Calculated properties

crystal; case; method; remark; result
amorphous SiO2 surface with an OH density of 4.1 nm⁻²; "reaction O-H* + Ru(EtCp)2 → O-Ru(EtCp)* + EtCpH (Ru(EtCp)2 = bis(ethylcyclopentadienyl)ruthenium) at a full inhibitor layer of 2,2,6,6-tetramethyl-3,5-heptanedione (enol) (bound by Hthd + OH* → C11H19O2* + H2O; 1.4 per nm²), less one molecule per cell,, supercell area 1.45 nm², p_gas = 10 Pa"; transition-state theory on HSE06-D3(BJ)//r2SCAN+rVV10; "not checked against measurements; one patch of a glass that a learned potential made; the slab has a lower form; with estimated vibrations"; decadic logarithm of the rate constant for release of the gaseous product from the surface in s⁻¹ at 250 °C 0.1
bare W(110); "isopropoxodimethylaluminium adsorbed on a full inhibitor layer of butanethiol (bound by BuSH → C4H9S* + ½ H2; 6.1 per nm²), less one molecule per cell,, 1.48 nm² cell, gas at 10 Pa"; transition-state theory on optB88-vdW//r2SCAN+rVV10; "not checked against measurements; the reference layer relaxed to a lower form; with estimated vibrations"; log10 of the equilibrium site occupancy (fraction of sites) by the intact molecule at 250 °C, neglecting reactions -7.1
amorphous HfO2 surface with an OH density of 6.7 nm⁻²; reaction O-H* + B2H6 → O-B2H5* + H2, supercell area 1.19 nm², p_gas = 10 Pa; transition-state theory on ωB97M-V//r2SCAN+rVV10; "r2SCAN+rVV10 missed its lab check on sticking probabilities; a lower path may exist; one patch of a glass that a learned potential made; other bonds change too"; "Arrhenius parameter E_a for the rate constant from the adsorbed state at 250 °C 0.97 eV; log10[k(250 °C)/s⁻¹] for the adsorbed precursor state reacting 1.5; log10 of the backward rate constant (s⁻¹) at 250 °C 1.2; log10 γ (γ = reaction probability per collision) at 250 °C -8.7"
clean TiN(100); "reaction [C5H8N]* + Ru(EtCp)2 → EtCp* + [C5H8N]Ru(EtCp)* (Ru(EtCp)2 = bis(ethylcyclopentadienyl)ruthenium) at a full inhibitor layer of pentanenitrile (bound by BuCN → C5H8N* + ½ H2; 2.8 per nm²), less one molecule per cell,, supercell area 1.78 nm², p_gas = 10 Pa"; transition-state theory on rev-vdW-DF2//r2SCAN+rVV10; "not checked against measurements; from a constrained structure, not a true saddle; its electronic state is in doubt; the constraint may raise the top; with estimated vibrations"; log10[k(250 °C)/s⁻¹] for the adsorbed precursor state reacting -14.7
bare Ru(0001) slab; "reaction Ru(acac)3 → Ru(acac)2* + acac* (Ru(acac)3 = tris(acetylacetonato)ruthenium) at a full inhibitor layer of aniline (bound by aniline → C6H6N* + ½ H2; 1.9 per nm²), less one molecule per cell,, lateral cell area: 1.57 nm²"; optB88-vdW//r2SCAN+rVV10; not checked against measurements; "E_TS − E(separated reactants) -1.91 eV; energy barrier with respect to the adsorbed state 0.81 eV; shift of the transition-state energy by the inhibitor, inhibited less uninhibited surface, each at its best site 1.00 eV"
bare Cu(111) slab; (tert-butylimido)tris(dimethylamido)tantalum adsorbed, lateral cell area: 1.48 nm²; rev-vdW-DF2//r2SCAN+rVV10; this method missed its lab check on desorption; molecular adsorption energy (negative if bound) -1.40 eV
bare Mo(110); "reaction C2H5O* → C2H4O + H* at a full inhibitor layer of ethanol (bound by EtOH → C2H5O* + ½ H2; 5.9 per nm²), 1.54 nm² cell"; transition-state theory on rev-vdW-DF2//r2SCAN+rVV10; "r2SCAN+rVV10 missed its lab check on layers' densities and losses; the initial surface has a lower form; with estimated vibrations"; log10 k_fwd (k_fwd in s⁻¹) at 250 °C 9.1